First-principles data

Task: estimate the DFT (PBEsol) result for AlIn2PAs2 (space group Imm2).
Answer: bulk modulus 65 GPa

Q: What does PBE+D3(BJ) give for PtHfSSe3 (space group Pm)?
A: The bulk modulus is 33 GPa.

Q: What does DFT (PBE) give for the scandium aluminum indium nitride Sc2AlInN4 (space group Pmmm)?
A: The bulk modulus is 191 GPa.

Task: estimate the PET-OMat-S (machine-learned potential) result for In3GaAl4 (space group Pm).
Answer: bulk modulus 47 GPa

Q: What does SevenNet-l3i5 (machine-learned potential) give for Ga3NPAs (space group P3m1)?
A: The bulk modulus is 81 GPa.

Q: What does PET-MAD-S 1.6+D3(BJ) (machine-learned potential) give for ordered Rb2Se0.75S0.25 (space group Pm-3m)?
A: The bulk modulus is 16 GPa.

Q: What does PET-OMAD-S (machine-learned potential) give for InTaS2Se2 (space group P21/c)?
A: The bulk modulus is 76 GPa.

Task: estimate the DFT (PBE) result for CuGaPCl (space group R3m).
Answer: bulk modulus 54 GPa

Task: estimate the DFT (PBE) result for the indium gallium phosphide In5GaP6 (space group P31m).
Answer: bulk modulus 62 GPa

Task: estimate the PET-OMat-S+D3(BJ) (machine-learned potential) result for Sb4S3SeTe2 (space group Pm).
Answer: bulk modulus 33 GPa

Task: estimate the PET-OMat-S (machine-learned potential) result for ordered Sn0.0625Ge0.0625Si0.875 (space group Cm).
Answer: bulk modulus 80 GPa

Q: What does PET-MAD-S 1.6+D3(BJ) (machine-learned potential) give for Sb6SSe4Te4 (space group Cm)?
A: The bulk modulus is 30 GPa.